{"compound": "alpha-ZrSi", "method": "r²SCAN+D3", "formation energy [eV per atom]": -1.02, "experimental value": "formation enthalpy = -37 kcal/mol (FeB type, 298 K)"}
{"compound": "monoclinic YbKSiS4", "space_group": "#4", "method": "r²SCAN+D4", "formation energy [eV per atom]": -1.51}